Computed values

[r²SCAN+rVV10] RbCaO₃H₃ (space group R3c, No. 161): total magnetic moment per atom = 0.0 Bohr magnetons per atom
[GGA-PBE] DyNiGe2 (space group Immm) (remark: 4f moments left out): total magnetic moment per atom = 0.0 Bohr magnetons per atom
[r²SCAN+rVV10] KOH·5H₂O (space group P1, No. 1): total magnetic moment per atom = 0.0 Bohr magnetons per atom
[r²SCAN+U] SnFeCs₂F₆ (space group Immm, No. 71): total magnetic moment per atom = 0.0 Bohr magnetons per atom